Calculated properties

Task: estimate the r2SCAN result for CaSb₄ (#14).
Answer: cell volume per atom 36.6 Å^3/atom

Q: What does PBEsol+D3(BJ) give for ordered Ga₀.₅Al₀.₅P₀.₅As₀.₅ (#156)?
A: The cell volume per atom is 21.2 Å^3/atom.

Q: What does r²SCAN+D3(BJ) give for C₄O₂Te₄ (#14)?
A: The hole effective mass (harmonic mean over directions) is 1.280 m₀.

Task: estimate the MS2 result for ordered Hg₀.₅Zn₀.₅S₀.₂₅Se₀.₇₅ (#160) (remark: doubtful: it includes the strain energy of another functional's geometry).
Answer: heat of formation -0.38 eV atom⁻¹

Q: What does AM05 give for Ba₂CaReO₆ (#87) (remark: doubtful: it includes the strain energy of another functional's geometry)?
A: The heat of formation is -2.64 eV atom⁻¹.

Q: What does PBEsol give for Ta5Mn4Ir (P4/mmm) (remark: doubtful: two programs disagree under PBEsol)?
A: The electronic DOS in a window of about ±0.2 eV centered on the Fermi energy is 0.644 states/eV per atom.

Task: estimate the r2SCAN result for K₂HfHF₅ (#38) (at 16 GPa).
Answer: median of the energy distribution of optical transitions 13.55 eV

Q: What does LDA give for ordered Hf₀.₇₅Ti₀.₂₅Se₂ (#166)?
A: The heat of formation is -1.26 eV atom⁻¹.

Q: What does HSE06+D3 give for xenon difluoride (#139) (+0.75% uniaxial strain along [001])?
A: The m_e* is 1.45 m₀.

Q: What does HSE06 give for SnPbSeTe (#47) (at 2 GPa)?
A: The calculated VBM–CBM gap is 0.00 eV.

Q: What does HLE17 give for C₇H₄F₂Se (#11) (at 1 GPa)?
A: The calculated direct gap E_g,dir is 1.446 eV.

Q: What does PBEsol+D3(BJ) give for Li2Au2SeS (C2/m) (+0.5% biaxial strain in the (010) plane)?
A: The calculated direct gap E_g,dir is 1.545 eV.

Q: What does optB86b-vdW give for Ge2S3Se (Cm) (remark: doubtful: it includes the strain energy of another functional's geometry)?
A: The heat of formation is -0.34 eV atom⁻¹.

Q: What does evGW@r²SCAN give for germane (#15) (at 2 GPa)?
A: The calculated direct gap E_g,dir is 9.306 eV.

Task: estimate the HSE06 result for BaHfAs₂O₈ (#164) (on the lattice of BaHfP2O8).
Answer: calculated direct gap E_g,dir 6.393 eV and median of the energy distribution of optical transitions 12.18 eV

Q: What does GLLB-SC give for Rb₂TeCl₄Br₂ (#139)?
A: The m_e* is 0.68 m₀.

Q: What does PBEsol+D3 give for CaLaZn (I4mm)?
A: The electronic DOS in a window of about ±0.2 eV centered on the Fermi energy is 0.891 states/eV per atom and the ⟨v_F⟩ is 2.691 10⁵ m/s.

Q: What does PBEsol give for ordered Ba₀.₅Sr₀.₅Bi₂O₆ (#12) (+1.6% biaxial strain in the (001) plane, other dimensions held)?
A: The calculated direct gap E_g,dir is 1.362 eV.

Task: estimate the PBEsol result for Co3Fe5 (Pmm2) (remark: doubtful: it relaxed to a cell whose proportions differ from the given one's by over 8%).
Answer: heat of formation 0.02 eV atom⁻¹

Task: estimate the HSE12s result for phosphorus (#166) (started as C2/m).
Answer: calculated VBM–CBM gap 0.00 eV
When P (black phosphorus) is measured, the band gap is 0.3 eV (multilayer).

Q: What does r2SCAN give for W₂RhAl₃ (#166)?
A: The calculated VBM–CBM gap is 0.00 eV.

Q: What does PBEsol give for CaMnWO₆ (#149)?
A: The magnetic moment per atom is 0.33 μB per atom.

Task: estimate the mTASK result for C₂HCl₅ (#62) (at 1.5 GPa).
Answer: calculated VBM–CBM gap 5.90 eV

Q: What does PBEsol give for LaPd₂Al₂ (#129) (+1.5% biaxial strain in the (001) plane) (remark: doubtful)?
A: The electronic DOS in a window of about ±0.2 eV centered on the Fermi energy is 0.654 states/eV per atom.

Task: estimate the LDA result for Ba₆Ni₅Se₁₅ (#155) (remark: doubtful: it includes the strain energy of another functional's geometry).
Answer: heat of formation -0.96 eV atom⁻¹

Q: What does HSE06 give for orthorhombic strontium stannate (#62) (+3.6% shear strain between [001] and [010])?
A: The mean nearest-neighbour (NN) spacing is 2.144 Å, the minimum distance from Sn to its nearest neighbors is 2.050 Å and the maximum first-shell bond length around tin is 2.065 Å.

Q: What does HSE06 give for TiNbRh₆In₄ (#69)?
A: The electronic DOS in a window of about ±0.4 eV centered on the Fermi energy is 0.437 states/eV per atom.

Task: estimate the r2SCAN result for LaEuNi₂O₆ (#123).
Answer: electronic DOS in a window of about ±0.2 eV centered on the Fermi energy 0.518 states/eV per atom, spin polarisation of the electronic states near the Fermi level 92.74 % and highest spin magnetic moment among all atomic sites 6.096 μB

Q: What does LAK give for cesium hexafluoroiridate(IV) (#225)?
A: The electronic DOS in a window of about ±0.2 eV centered on the Fermi energy is 0.904 states/eV per atom, the spin polarisation of the electronic states near the Fermi level is -100 % and the highest spin magnetic moment among all atomic sites is 0.724 μB.

Q: What does r2SCAN give for ordered Zr₀.₇₅Ti₀.₂₅As (#156) (at 2.5 GPa)?
A: The electronic DOS in a window of about ±0.2 eV centered on the Fermi energy is 0.345 states/eV per atom.

Task: estimate the r2SCAN result for Ru₂NiAl₄ (#166).
Answer: incompressibility 166 GPa

Task: estimate the PBEsol+D3 result for H2TeNF5 (P21) (at 1.5 GPa).
Answer: m_e* 0.90 m₀